{"compound": "MoSi2-type TaNi2", "method": "DFT-PBE", "D(E) averaged from about 0.2 eV below to about 0.2 eV above EF [states/eV per atom]": 0.451, "⟨vF⟩ [10⁵ m/s]": 4.061, "ħω_p (directional average) [eV]": 4.117, "intraband plasma frequency ωp (E ∥ ab) [eV]": 4.257, "intraband plasma frequency ωp (E ∥ c) [eV]": 3.824, "directionally averaged resistivity–mean free path product [10⁻¹⁶ Ω m²]": 13.41}
{"compound": "tetragonal AgZn", "space_group": "P4/mmm, tetragonal", "system": "Cmmm starting structure", "method": "WC", "D(E) averaged from about 0.2 eV below to about 0.2 eV above EF [states/eV per atom]": 0.242}
{"compound": "hexagonal quicksilver", "space_group": "P6/mmm, hexagonal", "system": "+1.6% axial strain in the [0001] direction", "method": "WC", "remark": "doubtful", "D(E) averaged from about 0.2 eV below to about 0.2 eV above EF [states/eV per atom]": 0.188}
{"compound": "hexagonal Ni2PAs", "space_group": "P-6m2, hexagonal", "system": "under biaxial strain of +3% in the (0001) plane", "method": "DFT (LDA)", "D(E) averaged from about 0.2 eV below to about 0.2 eV above EF [states/eV per atom]": 0.572, "total energy per atom referenced to zero strain [meV/atom]": 19.86, "avg. in-plane stress (+ = tension) [GPa]": 7.931}
{"compound": "cubic MoCo2", "space_group": "Fd-3m, cubic", "system": "+0.75% axial strain in the [001] direction", "method": "DFT (LDA)", "D(E) averaged from about 0.2 eV below to about 0.2 eV above EF [states/eV per atom]": 1.812, "highest spin moment of any atom [Bohr magnetons]": 0.000}
{"compound": "CrBi2S2Te2", "system": "two-dimensional crystal, +3% in-plane biaxial strain", "method": "DFT-PBE", "D(E) averaged from about 0.2 eV below to about 0.2 eV above EF [states/eV per atom]": 0.548, "DOS spin polarization near EF [%]": 99.60, "highest spin moment of any atom [Bohr magnetons]": 3.608, "total energy per atom referenced to zero strain [meV/atom]": 10.93, "average in-plane stress σ2D (+ tensile, − compressive) [N/m]": 2.779}
{"compound": "orthorhombic Li3RuC4", "space_group": "Immm, orthorhombic", "method": "vdW-DF", "D(E) averaged from about 0.2 eV below to about 0.2 eV above EF [states/eV per atom]": 0.299}
{"compound": "rhombohedral TiTaCSi", "space_group": "R3m, rhombohedral", "method": "DFT (LDA)", "D(E) averaged from about 0.2 eV below to about 0.2 eV above EF [states/eV per atom]": 0.594, "⟨vF⟩ [10⁵ m/s]": 4.319}
{"compound": "cubic Hf3ZrN4", "space_group": "Pm-3m, cubic", "method": "DFT-r2SCAN", "D(E) averaged from about 0.2 eV below to about 0.2 eV above EF [states/eV per atom]": 0.303, "arithmetic mean of the Voigt and Reuss shear moduli [GPa]": 169.0, "modulus of elasticity (Hill average) [GPa]": 423.3, "second-order elastic constant C11 [GPa]": 618.6, "second-order elastic constant C12 [GPa]": 117.9, "second-order elastic constant C44 [GPa]": 129.3}
{"compound": "1T-VS2", "space_group": "P-3m1", "method": "r2SCAN+rVV10", "D(E) averaged from about 0.2 eV below to about 0.2 eV above EF [states/eV per atom]": 0.340, "⟨vF⟩ [10⁵ m/s]": 1.803, "DOS spin polarization near EF [%]": 62.14, "highest spin moment of any atom [Bohr magnetons]": 1.043}
{"compound": "Au2CoSn", "space_group": "Fm-3m", "method": "DFT (LDA)", "D(E) averaged from about 0.2 eV below to about 0.2 eV above EF [states/eV per atom]": 1.150, "⟨vF⟩ [10⁵ m/s]": 3.018, "DOS spin polarization near EF [%]": -54.25, "highest spin moment of any atom [Bohr magnetons]": 0.909}
{"compound": "orthorhombic Ni3Fe", "space_group": "Pmmn, orthorhombic", "method": "DFT-PBE", "D(E) averaged from about 0.2 eV below to about 0.2 eV above EF [states/eV per atom]": 0.846, "DOS spin polarization near EF [%]": -62.58, "highest spin moment of any atom [Bohr magnetons]": 2.713, "observed": "Ni3Fe (phase not stated): ordered moment 2.91 μB (for Fe)"}
{"compound": "orthorhombic Co4HfZrSi4", "space_group": "Cmmm, orthorhombic", "system": "strained +6.75% in shear between [001] and [100]", "method": "DFT-PBE", "D(E) averaged from about 0.2 eV below to about 0.2 eV above EF [states/eV per atom]": 0.539}
{"compound": "tetragonal Cs2CuAsBr6", "space_group": "P4/mmm, tetragonal", "method": "revTPSS", "remark": "doubtful", "D(E) averaged from about 0.2 eV below to about 0.2 eV above EF [states/eV per atom]": 0.169}
{"compound": "rhombohedral Si2CGe", "space_group": "R3m, rhombohedral", "system": "+0.5% axial strain in the [0001] direction", "method": "DFT-PBE", "D(E) averaged from about 0.2 eV below to about 0.2 eV above EF [states/eV per atom]": 0.224}
{"compound": "cubic yttrium hexaboride", "space_group": "Pm-3m, cubic", "method": "TPSS", "D(E) averaged from about 0.2 eV below to about 0.2 eV above EF [states/eV per atom]": 0.119}